PBEsol gives a substitutional Ir impurity at the Cu site in stannite Cu$_2$ZnGeSe$_4$ in No. 121 (1 in 8) an energy of substitution of 2.3 eV. BEEF-vdW gives a (10-10) film of AuGa (about 10 Å thick, with In for the outermost Ga) a density of electronic states g(E) within roughly 0.2 eV on either side of the Fermi level of 0.418 states/eV per atom.